Computed values

Within GGA-PBEsol, a (001) slab of KAgSiO3 (#15) (7.5 Å thick layer) is found to have a specific surface energy of 0.25 J/m².
A (100) slab of TiW (#65) (6.3 Å thick layer) was studied in GGA-PBEsol, where its specific surface energy equals 3.01 J/m².
Within GGA-PBE, a (110) slab of B2 nickel monoaluminide (#221) (12.1 Å thick layer) (remark: doubtful: it includes the strain energy of another functional's geometry) is found to have a specific surface energy of 1.54 J/m².
Experiment gives CdO (Fm-3m) a mean surface energy of 0.5 J/m² (rough surface enthalpy from heat of dissolution of powder, heat of solution calorimetry). A (001) slab of monteponite (cadmium(II) oxide) (21.5 Å thick layer) was studied in AM05 (remark: doubtful: it includes the strain energy of another functional's geometry), where its specific surface energy equals 0.64 J/m².